First-principles data

[r²SCAN+rVV10] Cs2HgGeCl6 (space group Fm-3m): average QTAIM charge of Cs = 0.88 e, average QTAIM charge of Hg = 0.91 e, average QTAIM charge of Ge = 1.22 e, average QTAIM charge of Cl = -0.65 e
[r2SCAN meta-GGA] monoclinic Ag2Au2Ga3 (space group C2/m): average QTAIM charge of Ag = 0.11 e, average QTAIM charge of Au = -0.83 e, average QTAIM charge of Ga = 0.48 e
[r2SCAN meta-GGA] CePdIn (space group P-62m): average QTAIM charge of Ce = 1.41 e, average QTAIM charge of Pd = -1.23 e, average QTAIM charge of In = -0.18 e
[r²SCAN+rVV10] K4Na2SbAs (space group P-6m2): average QTAIM charge of K = 0.70 e, average QTAIM charge of Na = 0.75 e, average QTAIM charge of Sb = -2.15 e, average QTAIM charge of As = -2.16 e
[r²SCAN+rVV10] triclinic NaInSn2Br6 (space group P1): average QTAIM charge of Na = 0.88 e, average QTAIM charge of In = 0.75 e, average QTAIM charge of Sn = 1.15 e, average QTAIM charge of Br = -0.66 e
[r²SCAN+U] monoclinic K3NiPd3O8 (space group C2/m): average QTAIM charge of K = 0.85 e, average QTAIM charge of Ni = 1.27 e, average QTAIM charge of Pd = 1.38 e, average QTAIM charge of O = -0.99 e
[r2SCAN meta-GGA] Li3AuHg2In3 (space group P-62m): average QTAIM charge of Li = 0.88 e, average QTAIM charge of Au = -1.13 e, average QTAIM charge of Hg = -0.92 e, average QTAIM charge of In = 0.11 e
[r2SCAN meta-GGA] orthorhombic Ca3Zr2O7 (space group Cmcm): average QTAIM charge of Ca = 1.59 e, average QTAIM charge of Zr = 2.64 e, average QTAIM charge of O = -1.44 e